Simulation summary

Formula; Symmetry; Case; Theory; Remark; Result
MnPtGe; P-6m2; (11-20) facet, 4.2 Å thick film; r²SCAN; -; "near-Fermi-level density of states (DOS, window half-width ≈ 0.2 eV) 0.514 states/eV per atom; spin polarization near the Fermi level -8.05 %; largest local spin magnetic moment μ_spin 4.148 Bohr magnetons"
NiTi; P21/m; (001) facet, 18.6 Å thick film; LDA; -; near-Fermi-level density of states (DOS, window half-width ≈ 0.2 eV) 0.868 states/eV per atom
CoCu4; -; (0001) surface slab, approximately 10 Å thick, {111} in cubic notation, with ruthenium replacing the outermost copper; HSE03; -; "near-Fermi-level density of states (DOS, window half-width ≈ 0.2 eV) 0.585 states/eV per atom; spin polarization near the Fermi level -23.09 %; largest local spin magnetic moment μ_spin 2.018 Bohr magnetons"
IrNi4; -; (100) surface slab, t_film ≈ 8 Å, surface ∥ parent {310}_cubic; HISS; -; "near-Fermi-level density of states (DOS, window half-width ≈ 0.2 eV) 0.194 states/eV per atom; spin polarization near the Fermi level -6.63 %; largest local spin magnetic moment μ_spin 1.115 Bohr magnetons"
Ca2LaCu; P4mm; -; PBEsol; -; "near-Fermi-level density of states (DOS, window half-width ≈ 0.2 eV) 1.262 states/eV per atom; average Fermi velocity 2.195 10⁵ m/s; arithmetic mean of the Voigt and Reuss shear moduli 15.41 GPa; Young's modulus (Voigt–Reuss–Hill average) 38.91 GPa; elastic stiffness constant C11 55.72 GPa; elastic stiffness constant C12 12.98 GPa"
ZrIn2Al; I4/mmm; (100) facet, 8.2 Å thick film; HSE06; doubtful; near-Fermi-level density of states (DOS, window half-width ≈ 0.2 eV) 0.592 states/eV per atom
TiV2Ir; Ama2; (110) facet, 3.9 Å thick film; r2SCAN+SOC; -; near-Fermi-level density of states (DOS, window half-width ≈ 0.2 eV) 1.150 states/eV per atom
Nb2WSi2; P4/mbm; -; r2SCAN+SOC; -; near-Fermi-level density of states (DOS, window half-width ≈ 0.2 eV) 0.519 states/eV per atom
ScNb2B4; Immm; -; HISS; -; near-Fermi-level density of states (DOS, window half-width ≈ 0.2 eV) 0.168 states/eV per atom
B2 LaAg; -; (110) facet, 10.6 Å thick film; r²SCAN; -; near-Fermi-level density of states (DOS, window half-width ≈ 0.2 eV) 0.980 states/eV per atom
HfNiGe2; Pmn21; (100) surface, 7.8 Å film; BLYP; -; near-Fermi-level density of states (DOS, window half-width ≈ 0.2 eV) 0.580 states/eV per atom
Fe3Pt2Pd; P4/mmm; (101) facet, 10.4 Å thick film; MS-PBEl; -; "near-Fermi-level density of states (DOS, window half-width ≈ 0.2 eV) 0.684 states/eV per atom; spin polarization near the Fermi level -50.38 %; largest local spin magnetic moment μ_spin 3.192 Bohr magnetons"